crystal & symmetry & case & theory & remark & result \\
\hline
gaseous silanol (SiH3(OH)) & - & O atom (bonded to H and Si), isolated molecule & RPBE ΔSCF on r2SCAN+rVV10 geometries & - & core-level O 1s binding energy (from the vacuum level, calibrated to one measured line) 538.92 eV; core-level O 1s binding-energy shift (relative to O bonded to 2 H in gaseous H2O) -0.98 eV \\
HfZrO4 & Pc & Ga_Hf, net magnetization 1 μB (q = 0), 0 μB (q = -1) & DD-r2SCAN & the same atoms are lower as another defect; the host also self-traps holes; such values missed their lab check & vertical photoionization energy (hole release from charge 0) 2.76 eV \\
Pt2ZrIn & Fm-3m & r2SCAN-optimized geometry & DFT-PBEsol & the lattice has imaginary phonons at 295 K in one or more functionals & ballistic conductance per area (across the (001) plane) 0.684 ×10¹⁵ S/m²; ballistic conductance per area (across the (110) plane) 0.745 ×10¹⁵ S/m²; ballistic conductance per area (across the (111) plane) 0.800 ×10¹⁵ S/m² \\
CH2BrI⁺(g) dissociating from its rearranged geometry to CH2I⁺(g) and Br(g) & - & - & ωB97M-V//ωB97X-D3(BJ) & not checked against measurements & dissociation energy at 0 K 1.58 eV \\
H adsorbed on free-standing monolayer 1T-PtSe2 & - & - & r2SCAN+rVV10 + spin-orbit coupling & such values missed their lab check & transition level above valence band (+1/0) 0.30 eV; transition level below conduction band (+1/0) 1.09 eV; transition level relative to the vacuum level (+1/0) -5.45 eV; transition level above valence band (0/-1) 1.33 eV; transition level below conduction band (0/-1) 0.06 eV; transition level relative to the vacuum level (0/-1) -4.42 eV \\
CH3CNHCH adsorbed on the Ir (111) facet & - & - & RPBE//rev-vdW-DF2 & the same calculation in rev-vdW-DF2 missed its lab check & formation energy (against CH4(g), NH3(g) and H2(g)) 3.44 eV \\
Mo & Im-3m & Ti on Mo's site at the top of the slip by 1/2[1-11] on (110) & DFT-r2SCAN & not checked against measurements & segregation energy (on the site nearest the fault plane, negative if bound) 0.021 eV; segregation energy (on the lowest site near the fault, negative if bound) 0.019 eV; change in the fault energy per 1% of sites (estimated for a dilute random solution) 6.7 mJ/m² \\
Si(111), with one CH3 on each top Si atom & - & O atom (bonded to 2 Si of the surface) of reacted H2O2 (split into H2O (with no bond to the surface) and O (on Si)), coverage 0.87 per nm² & HSE06 ΔSCF on r2SCAN+rVV10 geometries & not checked against measurements; other products may be lower & core-level O 1s binding-energy shift (relative to O bonded to H and O in gaseous H2O2) -6.14 eV \\
V_O with 2 added F near the a-SiO2/a-InGaZnO4 interface & - & 0.8 angstroms inside the InGaZnO4 (amorphous) from interface 1 & HISS & one site in one model; not checked against measurements & binding energy (positive if bound) relative to 2 free F atoms (charge 0 before and after) 10.68 eV \\
reaction in water in which peracetic acid oxidizes the Si–Si bond of SiHF2–SiH3 (a molecular model of silicon) & - & reactants plus 3 explicit H2O, etchant conc. 1 M, multistep oxidative route & LC-ωPBE-D3(BJ)/SMD//B3LYP-D4 & this method missed its lab check & Gibbs energy of the reactant complex relative to the separated reactants (25 °C) 25.7 kJ/mol; Gibbs energy of the intermediate relative to the separated reactants (adduct, 25 °C) 30.7 kJ/mol; Gibbs energy of the second transition state relative to the separated reactants (2 Si-O bonds form, Si-Si breaks and O-O breaks, 25 °C) 75.3 kJ/mol; Gibbs energy of the product complex relative to the separated reactants (25 °C) -518.3 kJ/mol \\
low-density a-InGaZnO4 model with ρ = 5.53 g·cm⁻³ & - & O atom (bonded to 3 In and 1 Zn at 2.04 to 2.55 Å), pristine, quenched model 8 & HSE06 on r2SCAN geometries & such values missed their lab check; a learned potential made the glass & quadrupole coupling C_Q of ¹⁷O 2.80 MHz \\
gas-phase reaction CH3C(CH3)C(CH3)CH3 → dmbd + H2 & - & dmbd: 2,3-dimethylbutadiene & RPBE//PBE0-D3(BJ) & the same calculation in ωB97M-V missed its lab check on main-group barriers & activation enthalpy at 298 K (one step) 228.1 kJ/mol \\
wurtzite GaN with Ca on 8.33% of the cation sites and Hf on 8.33% of the cation sites & - & stress-free, one quasi-random Ga40Ca4Hf4N48 cell, single domain & r2SCAN+rVV10 & - & clamped-ion piezoelectric constant e33 -0.84 C/m²; internal-strain part of the piezoelectric constant e33 1.96 C/m²; clamped-ion elastic constant C33 405 GPa \\
pair of neutral Ba and Tl atoms in vacuum & - & lowest-lying state found, measured from the free-atom dissociation limit & scalar-relativistic CCSD(T) & not checked against measurements & interaction energy (1 Å apart) 384.5 eV; interaction energy (1.1 Å apart) 248.8 eV \\
pair of neutral K and Ta atoms in vacuum & - & collision: head-on, energy: CM frame, electronic state: lowest found & scalar-relativistic Hartree-Fock & not checked against measurements & distance of closest approach (at 300 eV) 0.844 Å; distance of closest approach (at 1000 eV) 0.603 Å; distance of closest approach (at 3000 eV) 0.4281 Å \\
N-decorated O vacancy near the interface of amorphous Al2O3 on amorphous In3GaZn2O8 & - & 6.7 angstroms inside the In3GaZn2O8 (amorphous) from interface 2 & DFT-r2SCAN & one site in one model; the defect moves or rebonds away from this site; a lower structure may be missing; not checked against measurements & binding energy (positive if bound) relative to a free N atom (charge +2 before and after) 1.36 eV; binding energy (positive if bound) relative to a free N atom (Fermi level at the CBM of amorphous In3GaZn2O8) 2.00 eV \\